Simulation summary

crystal & symmetry & system & theory & remark & E_form [eV] \\
\hline
sulvanite-type Cu3TaSe4 & P-43m & neutral Cu vacancy, 32-atom cell, from the pure elements & r2SCAN meta-GGA & - & 1.06 \\
ZnSiN2 & P3m1 & neutral N vacancy (next to 3 Si and 1 Zn), 36-atom cell, from the pure elements & DFT-LDA & - & 5.16 \\
monoclinic Al4As3In2P3 & Cm & neutral P-on-Al antisite (site 3 of 4), 36 atoms per supercell, pure elements as reference & r2SCAN meta-GGA & - & 3.23 \\
SnSi11 & Cm & neutral Si vacancy (site 11 of 11), 36-atom cell, Si-rich & DFT (PBEsol) & doubtful: it includes the strain energy of another functional's geometry & 1.32 \\
cubic B6La & Pm-3m & neutral native B interstitial, in the lanthanum-rich limit, using a cell of 28 atoms & RPBE & doubtful: it includes the strain energy of another functional's geometry & 4.85 \\
rutile VO2 & P42/mnm & neutral V vacancy, 24-atom cell, O-rich & DFT (PBEsol) & doubtful: it includes the strain energy of another functional's geometry & -3.22 \\
monoclinic ZrO2 & P21/c & neutral O vacancy (3-fold site), 24-atom cell, O-rich & DFT (PBEsol) & doubtful: it includes the strain energy of another functional's geometry & 6.37 \\
tetragonal BaF4Sn & P4/nmm & neutral missing Sn atom, 24 atoms per supercell, pure elements as reference & DFT-LDA & doubtful: it includes the strain energy of another functional's geometry & 2.32 \\
Cs2PtCl6 & Fm-3m & neutral Cs vacancy, 36-atom cell, from the pure elements & SevenNet-0 (machine-learned potential) & - & 4.26 \\
trigonal AlGaInN3 & P3m1 & neutral Al-on-Ga antisite (site 1 of 2), 36 atoms per supercell, pure elements as reference & r2SCAN meta-GGA & doubtful: it includes the strain energy of another functional's geometry & -1.92 \\
InGaP2 & Pmn21 & neutral Ga-on-P antisite (next to 3 Ga and 1 In), under -2.25% of biaxial strain in the (001) plane, 32-atom cell, from the pure elements & SevenNet-0 (machine-learned potential) & - & 1.30 \\
trigonal Li2N2Sn & P-3m1 & neutral missing Li atom, 45 atoms per supercell, pure elements as reference & r2SCAN meta-GGA & doubtful: it includes the strain energy of another functional's geometry & 2.53 \\
TaNb2N3 & P-6m2 & neutral Ta vacancy, 24-atom cell, from the pure elements & PET-MAD-S 1.6 (machine-learned potential) & - & 3.20 \\
rhombohedral AlGaO3 & R32 & neutral missing Ga atom, 40 atoms per supercell, pure elements as reference & r2SCAN meta-GGA & doubtful: it includes the strain energy of another functional's geometry & 9.44 \\
tetragonal CuW & P4/mmm & neutral missing W atom, in the copper-rich limit, using a cell of 32 atoms & DFT (PBE) & - & 2.26 \\
tetragonal ordered Hf0.5Zr0.5O2 & P-4m2 & neutral missing Hf atom, (001) biaxial strain ε = +2.4%, 48-atom cell, relative to the pure elements & DFT (PBE) & doubtful: it includes the strain energy of another functional's geometry & 15.89 \\
trigonal GaInO6Sc2 & P-3m1 & neutral native Ga interstitial, 30 atoms per supercell, pure elements as reference & MACE-MPA-0 (machine-learned potential) & - & 0.85 \\
HfTi4N5 & R-3m & neutral H interstitial, 40-atom cell, from the pure elements & r2SCAN meta-GGA & - & 1.97 \\
rhombohedral Ca3O5Si & - & neutral missing Ca atom (site 1 of 3), 27 atoms per supercell, pure elements as reference & PBE+rVV10L & doubtful: it includes the strain energy of another functional's geometry & 7.76 \\
Sn3Ge5 & R3m & neutral Ge vacancy (site 4 of 5), 32-atom cell, Ge-rich & DFT (PBE) & doubtful: it includes the strain energy of another functional's geometry & 1.19 \\
rhombohedral ordered Ga0.5Al0.5P & R3m & neutral Ga-on-P antisite (next to 3 Al and 1 Ga), 28 atoms per supercell, pure elements as reference & r2SCAN meta-GGA & doubtful: it includes the strain energy of another functional's geometry & 3.82 \\
monoclinic ordered Ge1.5Si1.5N4 & Pm & neutral missing N atom (site 6 of 8), 28 atoms per supercell, pure elements as reference & PET-OMat-S (machine-learned potential) & - & 2.83 \\
tetragonal Cr2Tl & I4/mmm & neutral missing Tl atom, in the thallium-rich limit, using a cell of 27 atoms & r2SCAN meta-GGA & - & 0.42 \\
trigonal MgSe3Te3Zn5 & P3m1 & neutral native Se interstitial, 36 atoms per supercell, pure elements as reference & PBE+D3 & doubtful: it includes the strain energy of another functional's geometry & 0.95 \\
trigonal MoN & P3m1 & neutral O in an interstitial position, in the molybdenum-rich limit, using a cell of 36 atoms & DFT (PBEsol) & - & 3.71 \\
orthorhombic ordered GaP0.25Sb0.75 & Amm2 & neutral H in an interstitial position, 32 atoms per supercell, pure elements as reference & LAK & doubtful: it includes the strain energy of another functional's geometry & 1.57 \\
hexagonal Cu3Sn & P63/mmc & neutral Cu-on-Sn antisite, in the copper-rich limit, using a cell of 24 atoms & r2SCAN meta-GGA & - & 0.45 \\
2H-MoTe2 & P63/mmc & neutral F in an interstitial position, (0001) biaxial strain ε = +2%, 24-atom cell, Te-rich limit & vdW-DF2 & doubtful: it includes the strain energy of another functional's geometry & -0.20 \\
GeSi11 & P3m1 & neutral Si vacancy (site 3 of 11), 48-atom cell, Si-rich & MACE-MPA-0 (machine-learned potential) & - & 2.77 \\
monoclinic ordered Ge0.5Si0.5O2 & Cc & neutral Si-on-Ge antisite (site 1 of 2), 24 atoms per supercell, pure elements as reference & PET-OMat-S+D3(BJ) (machine-learned potential) & - & -3.53 \\
rhombohedral GeHg2Li4Mg & R3m & neutral missing Li atom (next to 3 Ge, 4 Hg, 4 Li and 3 Mg), 32 atoms per supercell, pure elements as reference & r2SCAN+D3(BJ) & - & 1.11 \\
tetragonal BN & I-4m2 & neutral missing N atom, (001) biaxial strain ε = -2%, 32-atom cell, N-rich limit & DFT (PBE) & - & 7.18 \\